Computed values

According to hybrid DFT (HSE06), an oxygen–phosphorus defect pair (O_N–P_Si) in β-Si3N4 (charge +1, spin 1/2, on the N site with 3 Si at a mean 1.73 Å, about Cs symmetry, nucleus: N with 1 P at 1.65 Å and 2 Si at 1.78 Å, 1.65 Å from the atom with the most spin) (remark: this charge is never the stable one) has a principal ¹⁴N hyperfine value (smallest in size) of -0.14 MHz, a principal ¹⁴N hyperfine value (middle in size) of -0.31 MHz, a principal ¹⁴N hyperfine value (largest in size) of 23.1 MHz and a core-polarization part of the isotropic ¹⁴N hyperfine coupling of -7.59 MHz.